Computed values

[PBEsol] tetragonal Ti2RuCu (space group P4/mmm, no. 123): formation energy = -0.4 eV/atom